HSE06 predicts that N on O's site next to Y on Hf's site in monoclinic HfO2 (P21/c) (charge -1, spin 1/2, on the O site with 4 Hf at a mean 2.20 Å, about C1 symmetry, nucleus: Hf with 6 O at 2.04 to 2.30 Å and 1 N at 2.15 Å, 2.15 Å from the atom with the most spin) (remark: this charge is never the stable one; the isotropic part lacks core polarization) has an isotropic hyperfine coupling constant of ¹⁷⁷Hf of -16.8 MHz and a ¹⁷⁷Hf dipolar HFC A_dip (A∥ = A_iso + 2A_dip) of 0.91 MHz.